Computed values

## Ni3Cu2 (space group R-3m), at 8 gigapascals
r2SCAN results
volume per atom: 10.4 Å^3/atom